Calculated properties

gas-phase DEA reaction TeOCl₂ + e⁻ → TeCl₂⁻ + O | r2SCAN-D4//ωB97X-D3(BJ) (remark: not checked against measurements) | thermodynamic threshold energy at 0 K: 1.15 eV
CoSi₂, A-type step on the (111) surface, fluorite structure, unreconstructed, terrace ending in a whole Si-Co-Si layer, one layer high, from the vicinal (335) surface with terraces 11.9 Å wide, second lowest-energy edge termination in PBEsol at midway chemical potentials, whose least coordinated atom is Si with 5 neighbours, stoichiometric, mean over the Co atoms with 7 neighbours within 2.76 Å | GGA-PBEsol | displacement u⊥ from the bulk lattice site (normal to the vicinal plane, positive outwards): 0.01 Å | average bond length change relative to bulk: -0.6 % | εd − EF (occupied states only): -2.21 eV